DFT results

Task: estimate the PBEsol, on the structure from HSE06 result for pyrophanite (manganese titanate) (R-3).
Answer: electronic permittivity in PBEsol 7.76